Calculated properties

BeGeN2 (space group Pna21) by r2SCAN's bands fitted to HSE06's (with spin-orbit coupling) => HSE06+SOC band gap of the bands used 5.03 eV
NaTaSe2 (space group P6_3/mmc), temperature: 300, bands: hse06, carriers: holes, doping: 19 by r2SCAN's bands fitted to HSE06's (with spin-orbit coupling) => HSE06+SOC band gap of the bands used 0.82 eV
SnS (space group Ama2), temperature: 600, bands: hse06, carriers: holes, doping: 19 by r2SCAN's bands fitted to HSE06's (with spin-orbit coupling) => HSE06+SOC band gap of the bands used 0.67 eV
Tl2SiTe3 (space group Pnma), temperature: 600, bands: hse06, carriers: electrons, doping: 19 by r2SCAN's bands fitted to HSE06's (with spin-orbit coupling) => HSE06+SOC band gap of the bands used 0.33 eV
AuAlGeTe4 (space group I-4), temperature: 600, bands: hse06, carriers: holes, doping: 19 by r2SCAN's bands fitted to HSE06's (with spin-orbit coupling) => HSE06+SOC band gap of the bands used 0.50 eV
Cd3Te2S (space group P3m1) by r2SCAN's bands fitted to HSE06's (with spin-orbit coupling) => HSE06+SOC band gap of the bands used 0.70 eV
RbInAs4 (space group C2), temperature: 600, bands: hse06, carriers: electrons, doping: 19 by r2SCAN's bands fitted to HSE06's (with spin-orbit coupling) => HSE06+SOC band gap of the bands used 1.74 eV
CuSbTeSe (space group Pnma), temperature: 600, bands: hse06, carriers: electrons, doping: 19 by r2SCAN's bands fitted to HSE06's (with spin-orbit coupling) => HSE06+SOC band gap of the bands used 0.88 eV
La3Cu3Bi2Sb2 (space group I2_13), temperature: 300, bands: hse06, carriers: holes, doping: 19 by r2SCAN's bands fitted to HSE06's (with spin-orbit coupling) => HSE06+SOC band gap of the bands used 0.26 eV
CsGaP2 (space group P2_1/c) by r2SCAN's bands fitted to HSE06's (with spin-orbit coupling) => HSE06+SOC band gap of the bands used 2.53 eV
NaAlSn4Ge (space group P1), temperature: 900, bands: hse06, carriers: holes, doping: 19 by r2SCAN's bands fitted to HSE06's (with spin-orbit coupling) => HSE06+SOC band gap of the bands used 0.81 eV
PbSnGe2Te4 (space group R3m), temperature: 600, bands: hse06, carriers: holes, doping: 19 by r2SCAN's bands fitted to HSE06's (with spin-orbit coupling) => HSE06+SOC band gap of the bands used 0.45 eV
digallium pentatelluride (Ga2Te5) (space group Pnnm) by r2SCAN's bands fitted to HSE06's (with spin-orbit coupling) => HSE06+SOC band gap of the bands used 1.35 eV
ordered Mg0.25Cd0.75Sb2 (space group C222), temperature: 300, bands: hse06, carriers: holes, doping: 19 by r2SCAN's bands fitted to HSE06's (with spin-orbit coupling) => HSE06+SOC band gap of the bands used 0.62 eV
AgCu2Sc3Se6 (space group C2/m) by r2SCAN's bands fitted to HSE06's (with spin-orbit coupling) => HSE06+SOC band gap of the bands used 1.63 eV
YAuTe2 (space group P3m1), temperature: 900, bands: hse06, carriers: holes, doping: 19 by r2SCAN's bands fitted to HSE06's (with spin-orbit coupling) => HSE06+SOC band gap of the bands used 1.00 eV
Tl2CuCdScTe4 (space group Cm) by r2SCAN's bands fitted to HSE06's (with spin-orbit coupling) => HSE06+SOC band gap of the bands used 0.86 eV
Ag3CuSi2Te6 (space group P1), temperature: 300, bands: hse06, carriers: holes, doping: 19 by r2SCAN's bands fitted to HSE06's (with spin-orbit coupling) => HSE06+SOC band gap of the bands used 0.85 eV
LaNiBi (space group F-43m), temperature: 900, bands: hse06, carriers: electrons, doping: 19 by r2SCAN's bands fitted to HSE06's (with spin-orbit coupling) => HSE06+SOC band gap of the bands used 0.38 eV
Zn4BiSb7 (space group P2_1), temperature: 600, bands: hse06, carriers: electrons, doping: 19 by r2SCAN's bands fitted to HSE06's (with spin-orbit coupling) => HSE06+SOC band gap of the bands used 1.02 eV
Ag2CdSnTe4 (space group I-4), temperature: 600, bands: hse06, carriers: electrons, doping: 19 by r2SCAN's bands fitted to HSE06's (with spin-orbit coupling) => HSE06+SOC band gap of the bands used 0.54 eV
Ba2AgAsTe (space group P63/mmc), temperature: 300, bands: hse06, carriers: holes, doping: 19 by r2SCAN's bands fitted to HSE06's (with spin-orbit coupling) => HSE06+SOC band gap of the bands used 1.10 eV
LaCo4Sn3Sb9 (space group P1) by r2SCAN's bands fitted to HSE06's (with spin-orbit coupling) => HSE06+SOC band gap of the bands used 0.12 eV
Cu2AuTaTe4 (space group P-42m), temperature: 900, bands: hse06, carriers: electrons, doping: 19 by r2SCAN's bands fitted to HSE06's (with spin-orbit coupling) => HSE06+SOC band gap of the bands used 1.29 eV